We ran DFT-r2SCAN on AuMgPdY (space group No. 216) and found that its formation energy from the elements is -0.79 eV per atom.
When S7UY4 (space group No. 8) is calculated with DFT-r2SCAN, the formation energy from the elements is -2.27 eV per atom.
We ran DFT-r2SCAN on K2Mn2S6U (space group No. 12) and found that its formation energy from the elements is -1.38 eV per atom.
We ran DFT-r2SCAN on Ti6CoN (space group P-1) and found that its formation energy from the elements is -0.56 eV per atom.